Simulation summary

According to r2SCAN, Fe₅NiRh₂ (space group I4/mmm) has a Fe 3d orbital occupancy per atom of 6.6, a centre of gravity of the occupied Fe 3d states with respect to the Fermi energy of -3.35 eV, a Ni 3d orbital occupancy per atom of 8.8, a centre of gravity of the occupied Ni 3d states with respect to the Fermi energy of -2.91 eV, a Rh 4d orbital occupancy per atom of 8.4 and a centre of gravity of the occupied Rh 4d states with respect to the Fermi energy of -3.29 eV.
At the r²SCAN+rVV10 level, Zn₂SiTe₄ (space group P4̄2m) shows a formation energy per atom of -0.22 eV atom⁻¹.
According to r²SCAN+U shifted to the HSE06 gap, Rb₂CrSnF₆ (space group C2/m) has a direct-transition absorption onset at α = 1 × 10⁴ cm⁻¹ of 3.44 eV, a calculated E_onset − Eg of 0.18 eV, a direct-transition absorption onset at α = 10 × 10⁴ cm⁻¹ of 4.34 eV, a linear absorption coefficient (direct transitions, 589 nm) of 0.00 per μm and a limiting efficiency of a 0.5-micrometre-thick solar cell based on the direct absorption spectrum of 0.8 %.
According to r2SCAN, V₆IrAl (space group Pm3̄) has a V 3d orbital occupancy per atom of 4.0, a centre of gravity of the occupied V 3d states with respect to the Fermi energy of -1.70 eV, an Ir 5d orbital occupancy per atom of 7.8, a centre of gravity of the occupied Ir 5d states with respect to the Fermi energy of -3.99 eV, an Al 3p orbital occupancy per atom of 2.6 and a centre of gravity of the occupied Al 3p states with respect to the Fermi energy of -2.94 eV.
According to r2SCAN, Ti₃GaH (space group Pm3̄m) has a calculated energy band gap of 0.00 eV.
According to r2SCAN, MoPt₂ (space group Cmcm) has a L* of 82, a colour parameter a* of 0.00, a yellowness (b*) of -1 and a chroma in the CIE L*a*b* colour space of 1.
According to r2SCAN, recoil-free γ-ray resonance absorption by iridium-193 in TiMoIr₆ (space group P4/mmm) has a site-averaged isomer shift δIS (rel. to Ir metal) of 0.61 mm/s.
According to r2SCAN, Ti₂FePdSb₂ (space group I4̄2d) has an abs(m_spin) on Ti (SOC) of 0.43 μ_B and an abs(m_spin) on Fe (SOC) of 1.11 μ_B.